| Compound | System | Method | Remark | Result |
|---|---|---|---|---|
| (La, W) co-doped anatase TiO₂ (2 La_Ti + 1 W_Ti in 8 f.u.) | most stable arrangement identified, P1 cell fully relaxed at 0 GPa | PBEsol | not checked against measurements; the anatase cell is probably only metastable; the anatase cell is partly reconstructed | calculated bandgap 2.5 eV |
| MoOI₄ bound to the silicon-terminated (101̄1) face of hexagonal-phase MoSi₂ | - | rev-vdW-DF2 | - | adsorption zero-point energy difference, adsorbed minus free state 0.02 eV; net QTAIM charge on the adsorbate -1.85 e; work function change upon adsorption at one adsorbate per 1.07 nm² 0.23 eV; highest harmonic wavenumber of the adsorbate 534 cm-1 |
| a-InGaZnO₄ (low density, 4.75 g/cc) | O atom (bonded to 1 In and 2 Ga at 1.88 to 2.13 Å), pristine, quenched model 6 | r2SCAN with semicore states | such values missed their lab check; a learned potential made the glass | electric quadrupole coupling constant C_Q of the O-17 nucleus 4.15 MHz |
| the reaction Ru(C2H5)Cp(CO)2(g) + 7/2 N2H4(g) → Ru(s) + 7 HCN(g) + 2 CO(g) + 17/2 H2(g) | - | r2SCAN+rVV10//rev-vdW-DF2 | this method missed its lab check, putting depositions too far uphill | reaction energy (electronic) 11.53 eV; Gibbs free energy of reaction at 200 °C and 1 bar partial pressure of each gas 0.46 eV; Gibbs free energy of reaction at 300 °C and 1 bar partial pressure of each gas -1.35 eV; Gibbs free energy of reaction at 400 °C and 1 bar partial pressure of each gas -3.17 eV |
| reaction Rh(CH2CHCH2)(CO)2(g) + 5/2 HCHO(g) → Rh(s) + CH3CHCH2(g) + 9/2 CO(g) + 2 H2(g) | - | ωB97M-V with measured sublimation enthalpies | this method missed its lab check | ΔH(298 K) of reaction -0.41 eV |
| Sr_i in amorphous Al₂O₃ | ground-state site in each structural model, averaged over models | DD-PBE0 on r2SCAN geometries | not checked against measurements; a learned potential made the glass; charge or spin leaves the guest in some cells; a charge between them is left out, as it didn't stay on the guest | (2+/0) thermodynamic transition level above the valence band edge 5.80 eV |
| the gas-phase reaction ReF3 → ReF2 + F | - | a collision-limit estimate on ωB97M-V//PBE0-D3(BJ) | not checked against measurements | log10 of an upper bound on the high-pressure rate constant in s⁻¹ at 200 °C -32.6; log10 of an upper bound on the high-pressure rate constant in s⁻¹ at 300 °C -24.0; log10 of an upper bound on the high-pressure rate constant in s⁻¹ at 400 °C -18.0 |
| substitutional Pd on the Mo site in freestanding 2H-MoTe₂ monolayer | - | HSE06 | - | stable charge state at midgap Fermi level 0.00 e; maximum stable defect charge q_max 1 e; lowest thermodynamically stable charge state -1 e |